the TiGeO₄ (100) surface [I4̄m2, no. 119] (7.4 Å film) was studied in PBEsol, where its electron affinity equals 4.30 eV.
Within LDA, a V_Zr× center (site 2 of 2) in a sheet of HfZr₂S₃Se₃ (27-atom cell) (remark: doubtful) is found to have an electron affinity of 5.23 eV.
Within HSE06, the In₃Al₂PAs₄ (100) surface [Imm2, no. 44] (8.3 Å film) is found to have an electron affinity of 3.82 eV.
the InSbTe₂ (101̄0) surface [R3̄m, no. 166] (6.4 Å film) was studied in SCAN+rVV10, where its electron affinity equals 4.69 eV.
Within rSCAN, the SrZrO₃ (001) surface [C2/c, no. 15] (11.1 Å film) is found to have an electron affinity of 1.60 eV.
Within r2SCAN, the Ca₂NH (112̄0) surface [R3̄m, no. 166] (3.5 Å film) is found to have an electron affinity of 1.02 eV.
Within HSE06, the (010) surface of AuGaS2 [Cc] (4.2 Å film) is found to have an electron affinity of 3.52 eV.
Within HSE06, the MgLa₂P₂ (101) surface [P4/mbm, no. 127] (10.6 Å film) is found to have an electron affinity of 2.96 eV.
Within HSEsol, the BeCd₂SeTe₂ (010) surface [Imm2, no. 44] (4.3 Å film) is found to have an electron affinity of 2.99 eV.
Within GAM, the PbSnSSe (010) surface [Cm, no. 8] (10.6 Å film) is found to have an electron affinity of 3.86 eV.
Within HSE06, the Li₉BiSb₂ (001) surface [Immm, no. 71] (6.9 Å film) is found to have an electron affinity of 3.34 eV.
A sheet of Sb4STe5 [Cm] (2 layers) was studied in HSE06+D3 (remark: doubtful), where its electron affinity equals 4.11 eV.
Within MS1, the (100) surface of MgSnN2 [Pna21] (5.9 Å film) is found to have an electron affinity of 4.12 eV.
Within HSE06, the Al₅P₂AsSb₂ (100) surface [Imm2, no. 44] (8.2 Å film) is found to have an electron affinity of 4.01 eV.
Within r2SCAN, the Cs₂VF₄ (100) surface [I4/mmm, no. 139] (8.5 Å film) (remark: not the ground state) is found to have an electron affinity of 0.47 eV.
A two-dimensional crystal of ZnPSeS₂ was studied in PBEsol, where its electron affinity equals 3.86 eV.
Within r2SCAN+rVV10, the ScBiO₃ (001) surface [P2₁/c, no. 14] (11.3 Å film) is found to have an electron affinity of 2.37 eV.
the CdInSbS (112̄0) surface [R3m, no. 160] (4.4 Å film) was studied in r2SCAN+SOC, where its electron affinity equals 3.30 eV.
Within r2SCAN, a V_Cl× center (site 3 of 3) in a sheet of Nb₃TeCl₇ (33-atom cell) (remark: doubtful) is found to have an electron affinity of 4.79 eV.
the TiMnO₄ (001) surface [P2/c, no. 13] (9.7 Å film) was studied in PBEsol (remark: not the ground state), where its electron affinity equals 5.73 eV.
Within rev-vdW-DF2, the Na₃Tl₂Br₅ (100) surface [C2/m, no. 12] (18.9 Å film) is found to have an electron affinity of 3.12 eV.
The (11-20) surface of HgZn3Se4 [P3m1] (8.1 Å film) was studied in N12, where its electron affinity equals 3.88 eV.
Within HSEsol, the CuBi₃O₆ (110) surface [P2/m, no. 10] (9.5 Å film) is found to have an electron affinity of 4.78 eV.
The (110) surface of BaYAgSe3 [Cmcm] (4.0 Å film) was studied in r2SCAN, where its electron affinity equals 3.31 eV.